First-principles data

With PET-OMAD-S+D3(BJ) (machine-learned potential), we obtain for TiZrN2Br2 in No. 25 an incompressibility of 51 GPa.
With MACE-MPA-0 (machine-learned potential), we obtain for Pb2ZrSnO6 in Pmm2 a volume of 14.7 Å³ per atom.